PBEsol on HSE06 geometries gives the vacancy-Li pair (v_N–Li_Ga) in hexagonal GaN (charge 0, spin 1/2, about Cs symmetry, nucleus: Ga with 4 N at 1.94 to 1.97 Å, 3.08 Å from the atom with the most spin, mean of 2 alike) (remark: this charge is never the stable one) a CQ(⁶⁹Ga) of 7.97 MHz and a site spin magnetisation (Voronoi-cell integration) of 0.005 electrons.
PBEsol on HSE06 geometries predicts that the Ti-Be pair (Ti_Ga–Be_Ga) in beta-Ga₂O₃ in C2/m (charge +1, spin 1/2, on the Ga site with 4 O at a mean 1.84 Å and the Ga site with 6 O at a mean 2.00 Å, about Cs symmetry, nucleus: Ga with 4 O at 1.82 to 1.86 Å, 3.24 Å from the atom with the most spin) has a CQ(⁶⁹Ga) of -15.4 MHz and a site spin magnetisation (Voronoi-cell integration) of -0.001 electrons.